DFT results

Calculations on cubic NbIrGa (space group #216) with GGA-PBE yield a ΔEf of -0.41 eV atom⁻¹.
With optB86b-vdW, we obtain for trigonal PbAlSnBr₇ (space group #143) a ΔEf of -0.90 eV atom⁻¹.
With HSE, we obtain for hexagonal BaCuP (space group #194) a theoretical direct band gap of 0.94 eV, a ρ of 5.45 g/cm³ and an E_hull (compound itself excluded from the hull) of -94 meV/atom.
With r²SCAN, we obtain for Rh4Pb5 (space group Fmmm) a net magnetization of 0.00 μB per atom.
With r²SCAN, we obtain for hexagonal PrMgPt (space group #189) (remark: 4f moments left out) a net magnetization of 0.00 μB per atom.
With r²SCAN, we obtain for monoclinic Sb₆O₁₃ (space group #8) (spin polarization neglected) a mean atomic volume of 14.8 Å^3/atom.
With r²SCAN, we obtain for orthorhombic Na₃TlInGa (space group #44) a ρ of 5.40 g/cm³, a cohesive energy of the solid of 1.92 eV atom⁻¹ and a density of states at the Fermi level of 0.19 per eV per atom.
Calculations on tetragonal zinc cobaltite (ZnCo₂O₄) (space group #82) with r2SCAN+U yield a net magnetization of 0.00 μB per atom.
With r²SCAN, we obtain for tetragonal OsBeSi (space group #129) a B0 of 235 GPa.
With GGA-PBE, we obtain for rhombohedral NaMnCrF₆ (space group #148) a net magnetization of 0.00 μB per atom. In experiments on NaMnCrF6 (phase not stated), the saturation moment per atom is 0.67 μB (4.2 K).
Calculations on cubic NaMgP (space group #215) with HSEsol yield a theoretical VBM–CBM gap of 2.47 eV.
With GGA-PBEsol, we obtain for fergusonite lutetium niobate a net magnetization of 0.00 μB per atom.
Calculations on AgBiTe2 (space group R-3m) with HSE yield a theoretical VBM–CBM gap of 0.30 eV. As measured, AgBiTe2 (rocksalt (B1), Fm-3m) has a band gap of 0.3 eV.
With a study of an altermagnet's splitting in HSE06 (with r2SCAN+rVV10's k-mesh correction), we obtain for orthorhombic MgMnTe₂ (space group #33) a mean altermagnetic spin-splitting energy calculated with the HSE06 hybrid functional of 0.007 eV.
Calculations on monoclinic SrCu₂ThS₄ (space group #7) with r²SCAN yield a ΔEf of -1.56 eV atom⁻¹.
With r²SCAN, we obtain for orthorhombic Gd₄BiAuO₄ (space group #65) a mean atomic volume of 19.6 Å^3/atom.
With r2SCAN+D4, we obtain for monoclinic bismuth monobromide (BiBr) (space group #12) a mean atomic volume of 37.4 Å^3/atom.
With r2SCAN+rVV10, we obtain for orthorhombic Cs₂PdAs₂ (space group #63) a ρ of 5.23 g/cm³ and a cohesive energy of the solid of 3.08 eV atom⁻¹.
With r²SCAN, we obtain for Ca2CoO4 (space group I4/mmm) a mean atomic volume of 11.2 Å^3/atom.
Calculations on orthorhombic LiSiON (space group #29) with GGA-PBE yield a ΔEf of -1.84 eV atom⁻¹.
Calculations on LiLaEuTe3 (space group Cmcm) with GGA-PBE yield a net magnetization of 1.17 μB per atom.
With r²SCAN, we obtain for monoclinic Rb₂KVO₄ (space group #11) a ΔEf of -2.35 eV atom⁻¹.
Calculations on tetragonal ordered Li₃Sb₀.₅As₀.₅ (space group #141) with r2SCANh yield a theoretical VBM–CBM gap of 1.67 eV.
With HSE, we obtain for orthorhombic Cs₄Ag₂Te₃ (space group #63) a theoretical VBM–CBM gap of 2.76 eV.